Compound, Space group, System, Method, Remark, Result
a-SiO2 with an OH site density of 4.1 sites/nm², -, "reaction OH* + HexSH → C6H13S* + H2O (HexSH = hexanethiol), supercell area of 1.45 nm²", rev-vdW-DF2//r2SCAN+rVV10, r2SCAN+rVV10 missed its lab check on barriers; one patch of a glass that a learned potential made; the slab has a lower form, activation barrier relative to the adsorbed state 1.42 eV; ETS relative to the separated reactants 0.43 eV
"ZrO2:Mg (Pca2₁, 9.38% cation-site substitution, 4.69% of O sites vacant for charge balance)", -, "σ = 0, Zr29Mg3O61 SQS (one configuration), monodomain, direction 1 = longest axis, direction 3 = +P defined from the fluorite structure", DFT-PBEsol, not checked against measurements; a more distorted form of the stress-free polar phase is lower, stiffness coefficient C44 58 GPa; stiffness coefficient C55 64 GPa; stiffness coefficient C66 78 GPa
a-InGaZnO (In:Ga:Zn = 4:1:1), -, "O atom (bonded to 3 In and 1 Ga at 1.95 to 2.31 Å), defect-free, melt-quenched sample 2", HSE06 on r2SCAN geometries, such values missed their lab check; a learned potential made the glass, ¹⁷O NMR quadrupolar coupling parameter C_Q -2.06 MHz
restructured surface of fluorine-containing amorphous HfO2 following uptake of 6.7 HF per nm², -, cell area 1.20 nm², rev-vdW-DF2//r2SCAN+rVV10, "a rebuilt layer, which a real surface needn't reach; one patch of a glass that a learned potential made", "change in the vacuum level from the unmodified surface, with potentials aligned deep in the slab -0.58 eV"
interstitial Ir in amorphous NbN, -, "largest-void insertion with ionic relaxation, mean of the per-site values", DFT-r2SCAN, this method missed its lab check; a learned potential made the glass; other atoms move most in some hops; the glass settled further at some sites; single hops understate the barrier to diffusion, "minimum migration energy for one hop 1.88 eV; E_sol at the saddle point of the easiest hop, referenced to bulk Ir 2.54 eV"
rutile SnO2, "P4_2/mnm, No. 136", "V_O, +2 charge state, excluding phonon scattering by free carriers, isotropic average", PBEsol (partly with r2SCAN force constants) + T-matrix and Boltzmann transport, the same calculation in r2SCAN missed its lab check on dopants that give free carriers; the defect's scattering is probably a little low; a lower structure may have been missed; this charge state may not be the stable one, "threshold defect concentration (10% decrease in lattice thermal conductivity κ_lat, 300 K) 2.7e+19 cm⁻³; threshold defect concentration (50% decrease in lattice thermal conductivity κ_lat, 300 K) 3.6e+20 cm⁻³"
η2-CuAl, -, -, rev-vdW-DF2, not checked against measurements, formation free energy at 200 °C including harmonic vibrational contributions -0.215 eV per atom; formation free energy at 300 °C including harmonic vibrational contributions -0.213 eV per atom; formation free energy at 400 °C including harmonic vibrational contributions -0.212 eV per atom
"freestanding (101)-oriented Hf0.5Zr0.5O2 thin film 8 cation layers thick, cut from the ferroelectric orthorhombic Pca2_1 phase", -, "alternating hafnium and zirconium planes, polar direction c, 1 by 2 cell of area 74 Å² in which the positive face gains 1 OH⁻ and the negative face gains 1 H⁺", PBEsol on r2SCAN+rVV10 geometries, not checked against measurements, energy of the uncleaved crystal above the bulk monoclinic phase (space group P21/c) 55.2 meV per cation
polar orthorhombic (Pca21) HfO2 with Sr on 3.12% of the cation sites and compensating vacancies on 1.56% of the O sites, -, "(111) film at +1% biaxial strain, one quasi-random Hf31SrO63 cell, uniform polarization reversal with the polar and spacer layers swapping roles", HSE06 on r2SCAN+rVV10 geometries, "not checked against measurements; may be too low, as this method's own top may lie elsewhere; another path to the same state is lower", energy barrier for polarization reversal 50.0 meV per formula unit
C14 ReBe2, -, -, RPBE, not checked against measurements, squared Drude plasma frequency (ħω_p)² along a 25.8 eV²; c-axis Drude plasma energy squared 38.8 eV²
Cl/Si(001)-(2×1), -, "reaction SiH4(g) + Cl* → SiH3* + HCl(g) (exchange with a surface group; the two bonds swap partners) at a surface Ge atom next to Si, surface supercell of 2.36 nm²", HSE06-D3(BJ)//r2SCAN+rVV10, not checked against measurements; a higher saddle may lie on the way; includes a rearrangement after desorption; other bonds change too; the saddle covers only a later part of the step, "overall barrier height, largest energy difference between any state and a later, higher one, counting desorption 1.57 eV"
bulk SnO2 (P42/mnm) in which Sb substitutes for 4.17 mol% of the Sn (dopant density 1.1×10²¹ cm⁻³), -, "periodic neutral impurities, r2SCAN lattice of the undoped host, spin-orbit coupling neglected", TASK on r2SCAN geometries, the same calculation in HSE06 missed its lab check, calculated change in the gap between the host-like VBM and CBM on doping -0.170 eV
bare Rh(111) surface, -, "C atom (bonded to 3 F and C; C-F 1.34 to 1.35 Å, C-C 1.52 Å) of intact adsorbed hexafluoroacetylacetone (enol), coverage 1.01 × 10¹⁴ cm⁻²", r2SCAN ΔSCF on r2SCAN+rVV10 geometries, "its lab check passed, but had no case like this", C 1s core-level binding energy relative to EF (calibrated against one experimental peak) 291.09 eV
Mo, "Im-3m, No. 229", substitutional Ag on the Mo site at the maximum of the generalized stacking fault energy (GSFE) curve for 1/2[1-11] slip on the (110) plane, PBEsol on r2SCAN geometries, not checked against measurements, "ΔE_seg (site adjacent to the fault plane, nearest position, negative = segregation favored) -0.822 eV"
"aqueous Si–O scission in a Si(OSiH3)2(OH)-OSiH3 cluster used to model SiO2 (H2O as the attacking species, ethylenediamine as the promoter)", -, "associative pathway, 3 additional explicit waters, etchant concentration 1 mol/L", LC-ωPBE-D3(BJ)/SMD//B3LYP-D4, "this method missed its lab check; in ωB97M-V/SMD it lies below a neighboring minimum, so is no barrier from that side", G(TS2) − G(separated reactants) for H transfer at 25 °C 33.3 kJ mol⁻¹
beta-Ga2O3, -, "copper substituting for gallium, octahedral Ga site, neutral charge state with 2 unpaired electrons, defect concentration 1×10²⁰ cm⁻³", HSE06 (partly with r2SCAN force constants) + T-matrix and Boltzmann transport, the same calculation in r2SCAN missed its lab check; leaves out scattering by the defect's spin or reorientation, ⟨τph-def⁻¹⟩ at 1.5 THz 0.25 ns⁻¹; ⟨τph-def⁻¹⟩ at 2 THz 0.78 ns⁻¹; ⟨τph-def⁻¹⟩ at 3 THz 3.2 ns⁻¹; ⟨τph-def⁻¹⟩ at 4 THz 20 ns⁻¹; ⟨τph-def⁻¹⟩ at 6 THz 25 ns⁻¹
La on Al's site in a stack of amorphous Al2O3 between TiN(001) electrodes with 5.2 more O per nm², -, "3.6 Å from the electrode's outer plane at interface 1, in the amorphous Al2O3, at a site bonded to 1 N + 5 O, 8.6×10¹³ per cm²", DFT-HSE06, one site in one model; the defect moves or rebonds away from this site; includes a wider rearrangement of the stack; only its sign was checked against measurements, electron barrier shift (positive for an increase in effective work function) -0.97 eV
amorphous Si3N4 with 4.3 NH2 and 4.3 NH per nm², -, "reaction NH2* + tBuCOOH → O2CtBu* + NH3 (tBuCOOH = pivalic acid), 1.16 nm² cell", rev-vdW-DF2//r2SCAN+rVV10, r2SCAN+rVV10 missed its lab check on barriers; its edge-sharing tetrahedra may be unusually reactive; one patch of a glass that a learned potential made; the slab has a lower form, activation barrier relative to the adsorbed state 0.78 eV; ETS relative to the separated reactants -0.22 eV
N on O's site in a stack of monoclinic ZrO2(010) between TiN(001) electrodes with 5.5 more O per nm², -, "4.6 Å from the electrode's outer plane at interface 1, in the monoclinic ZrO2, at a site bonded to 3 Zr, 9.2×10¹³ per cm²", DFT-r2SCAN, one site in one model, "charge state q(EF = EF,electrode) -1 e; Bader charge transfer from defect to electrode, in electrons gained by the electrode -0.33; atoms-in-molecules (AIM) net charge on the nitrogen atom -1.61 e; shortest bond distance from the N atom, to a neighboring Zr 2.02 Å"
single-atom H adsorbate on the mixed Si+Ti termination of Ti5Si3(0001), -, -, rev-vdW-DF2, the program warned about an electronic state, "work-function difference between the surface with and without the adsorbate, one adsorbate per 1.44 nm² -0.02 eV; highest harmonic vibrational frequency of the adsorbate 1125 1/cm"
RhSb, Pnma, "r2SCAN structure, axes b < a < c", LAK, -, "ballistic-limit conductance per cross-sectional area, current crossing the (111) plane 0.380 ×10¹⁵ S/m²"
InGaZnO4, "P2/m, No. 10", "antimony substituting for gallium, Ga and Zn ordered in rows, charge +1, spin 1/2, about Cs symmetry, nucleus: O with 1 Ga at 1.91 Å, 2 Zn at 2.06 Å and 1 Sb at 2.15 Å, 2.15 Å from the atom with the most spin", DFT-HSE06, this charge is never the stable one, a_iso(¹⁷O) -72.6 MHz; A_dip(¹⁷O) (A∥ = A_iso + 2A_dip) -10.4 MHz; ¹⁷O nuclear quadrupole coupling e²Qq/h -2.34 MHz; asymmetry parameter η 0.19; site spin magnetisation (Voronoi-cell integration) 0.069 electrons; local s-channel spin population (PAW-sphere projection) 0.008 electrons
Si(111) with every atop Si site capped by one H atom, -, "ordered monolayer of the alkyne C6H10 (Si-H* + R-C≡CH → Si-CH=CHR*, R = butyl), coverage 5.21 molecules nm⁻², 2 per surface cell", BEEF-vdW on rev-vdW-DF2 geometries, not checked against measurements, "per-molecule reaction energy ΔEr (from the uncoated surface and gaseous reactant, ΔEr < 0 favorable) -1.61 eV"
O-deficient site (V_O) with added H close to the a-Al2O3/a-InGa3Zn2O8 interface, -, "2.0 Å deep in a-Al2O3, measured from interface 1", DFT-HSE06, one site in one model; includes a wider rearrangement of the stack; not checked against measurements, "Eb(H) at constant q = +1 (vs. free H atom, Eb > 0 means bound) 3.70 eV"